Fe$_{2}$C in Pbcm, No. 57; GAM; electronic DOS in a window of about ±0.4 eV centered on the Fermi energy 0.636 states/eV per atom; spin polarization near the Fermi level -47.83 %; largest atomic spin magnetic moment 2.550 μ_B
La$_{2}$Pt$_{3}$InGe$_{4}$ in P$\bar{4}$m2, No. 115, neutral Ge$_{\mathrm{Pt}}$ center (5-fold site), 30-site supercell, all Δμ = 0 relative to the elemental phases; DFT-HSE06 (remark: doubtful: it includes the strain energy of another functional's geometry); energy of formation 2.24 eV